First-principles data

HSE06 ΔSCF on r2SCAN+rVV10 geometries run on bare monoclinic HfO2(001), surface Hf atom (bonded to 5 O, and to F of the adsorbate; 0.9 Å below the adsorbate-free surface's top heavy atom; one of 2 alike) beside reacted F2 (split into 2 × F (on Hf)), coverage 0.95 per nm² (remark: its lab check passed, but had no case like this; the surface is metastable, as it has a lower form; its calibration, in a metal, may not carry over; other products may be lower; less sure for a transition metal in a compound) finished: Hf 4f7/2 core-level binding energy (CLBE, from the surface's pre-adsorption vacuum level, aligned to one measured peak) = 22.50 eV